First-principles data

SrHfZr2N4 (R3m)
functional: r2SCAN
field gradient Vzz (Sr): -13.2 ×10²¹ V/m²
field gradient's asymmetry (Sr): 0.00
quadrupole coupling size (Sr): 97.3 MHz
highest NQR line (Sr): 16.2 MHz
field gradient Vzz (Hf): 7.66 ×10²¹ V/m²
field gradient's asymmetry (Hf): 0.00

SrMgPt$_{2}$Ga$_{2}$ (P$\bar{3}$m1)
functional: r2SCAN
field gradient Vzz (Sr): -4.60 ×10²¹ V/m²
field gradient's asymmetry (Sr): 0.00
quadrupole coupling size (Sr): 33.9 MHz
highest NQR line (Sr): 5.66 MHz
field gradient Vzz (Mg): 0.94 ×10²¹ V/m²
field gradient's asymmetry (Mg): 0.00

ZrAu$_{6}$In (C2/m)
functional: r2SCAN
field gradient Vzz (Zr): -3.22 ×10²¹ V/m²
field gradient's asymmetry (Zr): 0.53
quadrupole coupling size (Zr): 13.7 MHz
highest NQR line (Zr): 3.91 MHz
field gradient Vzz (In): 6.31 ×10²¹ V/m²
field gradient's asymmetry (In): 0.06

BaTi6O12 (P-1)
functional: r²SCAN+U
field gradient Vzz (Ba): 14.5 ×10²¹ V/m²
field gradient's asymmetry (Ba): 0.04
quadrupole coupling size (Ba): 82.6 MHz
highest NQR line (Ba): 41.3 MHz

Ca3CrN3 (Cmcm)
functional: r2SCAN
field gradient Vzz (Cr): 7.00 ×10²¹ V/m²
field gradient's asymmetry (Cr): 0.09
quadrupole coupling size (Cr): 25.4 MHz
highest NQR line (Cr): 12.7 MHz

Ti$_{2}$NiAl (P4/mmm)
functional: r2SCAN
field gradient Vzz (Ti): 0.76 ×10²¹ V/m²
field gradient's asymmetry (Ti): 0.00
quadrupole coupling size (Ti): 4.56 MHz
highest NQR line (Ti): 0.976 MHz
field gradient Vzz (Ni): -3.99 ×10²¹ V/m²
field gradient's asymmetry (Ni): 0.00

Au$_{2}$TiSn (P4/mmm)
functional: r2SCAN
field gradient Vzz (Ti): -0.30 ×10²¹ V/m²
field gradient's asymmetry (Ti): 0.00
quadrupole coupling size (Ti): 1.78 MHz
highest NQR line (Ti): 0.382 MHz
field gradient Vzz (Sn): 24.0 ×10²¹ V/m²
field gradient's asymmetry (Sn): 0.00

Pd$_{12}$CuIn$_{3}$ (P4/mmm)
functional: r2SCAN
field gradient Vzz (Cu): 0.20 ×10²¹ V/m²
field gradient's asymmetry (Cu): 0.00
quadrupole coupling size (Cu): 1.04 MHz
highest NQR line (Cu): 0.522 MHz

(C$_{4}$H$_{8}$N$_{10}$)Cl$_{2}$·2H$_{2}$O (P$\bar{1}$)
functional: r²SCAN+rVV10
field gradient Vzz (O): -13.4 ×10²¹ V/m²
field gradient's asymmetry (O): 0.83
quadrupole coupling size (O): 8.29 MHz
highest NQR line (O): 2.26 MHz
field gradient Vzz (Cl): 1.68 ×10²¹ V/m²
field gradient's asymmetry (Cl): 0.86

Cs3OsN3 (P63/m)
functional: r²SCAN+rVV10
field gradient Vzz (Cs): 13.2 ×10²¹ V/m²
field gradient's asymmetry (Cs): 0.48
quadrupole coupling size (Cs): 1.10 MHz
highest NQR line (Cs): 0.229 MHz
field gradient Vzz (N): 8.69 ×10²¹ V/m²
field gradient's asymmetry (N): 0.01

La$_{2}$AlN$_{3}$ (C2/c)
functional: r2SCAN
field gradient Vzz (Al): 0.83 ×10²¹ V/m²
field gradient's asymmetry (Al): 0.69
quadrupole coupling size (Al): 2.95 MHz
highest NQR line (Al): 0.821 MHz

Ni$_{3}$CuZn$_{4}$ (I4/mmm)
functional: r2SCAN
field gradient Vzz (Cu): 3.16 ×10²¹ V/m²
field gradient's asymmetry (Cu): 0.00
quadrupole coupling size (Cu): 16.8 MHz
highest NQR line (Cu): 8.42 MHz
field gradient Vzz (Zn): 1.78 ×10²¹ V/m²
field gradient's asymmetry (Zn): 0.88